When tetragonal AgInS2 ((110)-plane biaxial strain: -3%) is calculated with SevenNet-l3i5 (machine-learned potential), the energy relative to the unstrained cell is 11.31 meV/atom and the mean in-plane stress, positive in tension is -2.349 GPa.
We ran GGA-PBE on Mg2HfGeO6 (R3) ((0001)-plane biaxial strain: +0.75%) and found that its energy relative to the unstrained cell is 1.329 meV/atom and its mean in-plane stress, positive in tension is 2.775 GPa.
We ran GGA-PBE on KAgTe (P4/nmm) (uniaxially strained by +1% along [100]) and found that its energy relative to the unstrained cell is 0.328 meV/atom and its uniaxial stress, positive in tension is 0.349 GPa.
When In4PAs3 (R3m) (uniaxially strained by +2.4% along [11-20]) is calculated with MACE-MPA-0 (machine-learned potential), the energy relative to the unstrained cell is 3.072 meV/atom and the uniaxial stress, positive in tension is 1.411 GPa.
When B3N2P (Imm2) (+1.6% uniaxial strain along [100]) is calculated with LDA, the energy relative to the unstrained cell is 3.296 meV/atom and the uniaxial stress, positive in tension is 8.827 GPa.
When L10 PtZn ((001)-plane biaxial strain: -0.5%) is calculated with SevenNet-l3i5 (machine-learned potential), the energy relative to the unstrained cell is 0.447 meV/atom and the mean in-plane stress, positive in tension is -0.986 GPa.
We ran GGA-PBE on BaSrZr2O6 (Imm2) (uniaxially strained by +2.4% along [001]) and found that its energy relative to the unstrained cell is 5.754 meV/atom and its uniaxial stress, positive in tension is 5.337 GPa.
When Co3O4 (Fd-3m) ((001)-plane biaxial strain: +4.5%) is calculated with RPBE (remark: doubtful), the energy relative to the unstrained cell is 16.16 meV/atom and the mean in-plane stress, positive in tension is 6.723 GPa.
When Sn2GeSi (P-4m2) (uniaxially strained by -1% along [110]) is calculated with LAK, the energy relative to the unstrained cell is 0.679 meV/atom and the uniaxial stress, positive in tension is -0.735 GPa.
We ran GFN1-xTB (tight binding) on In4BP5 (Cm) ((001)-plane biaxial strain: +1%) and found that its energy relative to the unstrained cell is 1.490 meV/atom and its mean in-plane stress, positive in tension is 1.023 GPa.
When a sheet of GeSe (strained -3% along both in-plane axes) is calculated with GGA-PBEsol, the energy relative to the unstrained cell is 19.29 meV/atom and the mean in-plane stress, positive in tension is -2.690 N/m.
When KNaSbNbO6 (F-43m) ((110)-plane biaxial strain: -1.5%) is calculated with PET-OMAD-S (machine-learned potential), the energy relative to the unstrained cell is 6.104 meV/atom and the mean in-plane stress, positive in tension is -5.391 GPa.
We ran Tersoff (force field) on SiGe7 (Cm) ((010)-plane biaxial strain: +2%) and found that its energy relative to the unstrained cell is 9.492 meV/atom and its mean in-plane stress, positive in tension is 3.295 GPa.
We ran r²SCAN on LaPd5 (P6/mmm) ((0001)-plane biaxial strain: +1.5%) (remark: doubtful) and found that its energy relative to the unstrained cell is 5.493 meV/atom.
We ran GGA-PBEsol on Föppl-structure LiO (uniaxially strained by +0.5% along [11-20]) and found that its energy relative to the unstrained cell is 0.020 meV/atom and its uniaxial stress, positive in tension is 0.762 GPa.
We ran PET-OMAD-S (machine-learned potential) on Ta2O5 (Cmmm) (uniaxially strained by -3% along [100]) and found that its energy relative to the unstrained cell is 9.382 meV/atom and its uniaxial stress, positive in tension is -7.219 GPa.